DFT results

ErAsTe (space group Pnma, no. 62) was studied in r²SCAN, where its energy required to release solid Te equals 0.37 eV per atom.